Simulation summary

Q: What does r2SCAN give for WAl₄ [Cm, #8]?
A: The density is 6.12 g/cm³, the energy above competing phases is 34 meV/atom, the cohesive energy is 4.62 eV/atom and the states at Fermi level is 0.33 per eV per atom.
Experimentally, it has a density of 6.04 g/cm³ (X-ray).

Task: estimate the r2SCAN result for La2Hf2O7 [Cmc21].
Answer: density 7.75 g/cm³, energy above competing phases 64 meV/atom and cohesive energy 7.48 eV/atom
As measured, La2Hf2O7 (pyrochlore, Fd-3m) has a density of 7.84 g/cm³.

Q: What does r2SCAN give for Sc₅O₇ [P1̄, #2]?
A: The density is 3.80 g/cm³, the energy above competing phases is 109 meV/atom, the cohesive energy is 6.98 eV/atom and the states at Fermi level is 0.26 per eV per atom.

Q: What does r2SCAN give for KYBeF₆ [P2₁/m, #11]?
A: The density is 3.54 g/cm³, the energy above competing phases is -19 meV/atom and the cohesive energy is 5.45 eV/atom.

Q: What does r2SCAN give for chalcopyrite zinc tin diphosphide [I4̄2d, #122]?
A: The density is 4.52 g/cm³, the energy above competing phases is -26 meV/atom and the cohesive energy is 3.15 eV/atom.
Measurements on it find a density of 4.53 g/cm³ (chalcopyrite, from lattice constants).

Task: estimate the r2SCAN result for KLiTe [P4/nmm].
Answer: density 3.20 g/cm³, energy above competing phases -57 meV/atom and cohesive energy 2.83 eV/atom

Q: What does r2SCAN give for ZnBe₃Te₄ [I4̄2m, #121]?
A: The density is 5.21 g/cm³, the energy above competing phases is 10 meV/atom and the cohesive energy is 3.22 eV/atom.

Q: What does r2SCAN give for SrCaP2 [P-62m]?
A: The density is 3.00 g/cm³, the energy above competing phases is -4 meV/atom and the cohesive energy is 3.93 eV/atom.